Calculated properties

crystal & space group & system & observed & theory & remark & result \\
\hline
VNi2Si & P21/m & - & - & DFT (PBEsol) & - & R(589 nm) 59.91 %; refractive index at 589 nm 3.491; optical constant k at λ = 589 nm 3.829; refractive index at 193 nm 1.878; optical constant k at λ = 193 nm 2.013 \\
NaGaTe2 & R-3m & keeping the NaScTe2 lattice & - & DFT (LDA) & - & R(589 nm) 40.05 %; refractive index at 589 nm 3.759; optical constant k at λ = 589 nm 1.559; refractive index at 193 nm 0.962; optical constant k at λ = 193 nm 1.950 \\
Mn2Cu3Ge & P63/mmc & - & - & DFT (r2SCAN) & not the ground state & R(589 nm) 57.81 %; refractive index at 589 nm 2.787; optical constant k at λ = 589 nm 3.476; refractive index at 193 nm 1.417; optical constant k at λ = 193 nm 1.970 \\
Zr3Ru & Pm-3n & - & - & DFT (LDA) & - & R(589 nm) 69.54 %; refractive index at 589 nm 3.524; optical constant k at λ = 589 nm 5.080; refractive index at 193 nm 1.081; optical constant k at λ = 193 nm 2.386 \\
CuAlSe2 & R3m & - & CuAlSe2 (chalcopyrite, I-42d): refractive index = 2.6 & GAM & - & R(589 nm) 24.89 %; refractive index at 589 nm 2.909; optical constant k at λ = 589 nm 0.461; refractive index at 193 nm 2.143; optical constant k at λ = 193 nm 2.106 \\
Pd3Au3In2 & Pmmm & under uniaxial strain of -1.5% in the [001] direction & - & DFT (r2SCAN) & - & R(589 nm) 60.70 %; refractive index at 589 nm 2.331; optical constant k at λ = 589 nm 3.554; optical constant k at λ = 193 nm 1.759 \\
MoSnS2Te2 & P-3m1 & - & - & rev-vdW-DF2 & - & R(589 nm) 61.68 %; refractive index at 589 nm 2.699; optical constant k at λ = 589 nm 3.806; refractive index at 193 nm 0.988; optical constant k at λ = 193 nm 1.908 \\
In2Al2NAs3 & P3m1 & keeping the In2Ga2NAs3 lattice & - & DFT (r2SCAN) & - & R(589 nm) 29.22 %; refractive index at 589 nm 3.311; optical constant k at λ = 589 nm 0.357; refractive index at 193 nm 1.512; optical constant k at λ = 193 nm 2.498 \\
NiPdSi & P4/nmm & - & - & DFT (r2SCAN) & - & R(589 nm) 53.98 %; refractive index at 589 nm 2.807; optical constant k at λ = 589 nm 3.147; refractive index at 193 nm 1.668; optical constant k at λ = 193 nm 1.990 \\
MgTiCdGa & Pmmm & under biaxial strain of -1% in the (010) plane & - & DFT (r2SCAN) & - & R(589 nm) 48.31 %; refractive index at 589 nm 3.302; optical constant k at λ = 589 nm 2.654; refractive index at 193 nm 0.759; optical constant k at λ = 193 nm 2.570 \\
RbAlS2 & Immm & - & - & HSE06+BSE & - & R(589 nm) 11.81 %; refractive index at 589 nm 2.047 \\
orthorhombic MgSiN2 & Pna21 & - & - & HSE06+BSE & - & R(589 nm) 13.18 %; refractive index at 589 nm 2.140 \\